First-principles data

1. amorphous InGaZnO$_{4}$ slab bearing 6.9 OH per square nanometer of surface, band of the W-F stretch of F bonded to W (mixed with the bend of OH bonded to Ga and W; the higher in wavenumber of 2 such; one mode per cell) at the reacting site after the step O-H* + WF6 → O-WF5* + HF, A$_{cell}$ = 1.2 nm²: DFT (PBEsol) (remark: such values missed their lab check in r2SCAN+rVV10; one small patch, and a learned potential made the glass; the product may have lower forms) harmonic wavenumber 658 cm-1